DFT results

the first intermediate in the aqueous cleavage of the In-P bond of In(OH)2(H2O)-PH2 (a cluster model of InP) by HF2⁻ (3 further explicit waters, etchant at 1 mol/L, a path on which the metal first binds the new group; at this point: with the bond whole and a new group other than water on the metal) was studied in B3LYP-D4/C-PCM, where its distance between the central In and the leaving P equals 2.510 Å, its indium–fluorine distance in the new bond equals 2.158 Å and its angle subtended at the central atom by the added group and the leaving group equals 100 degrees.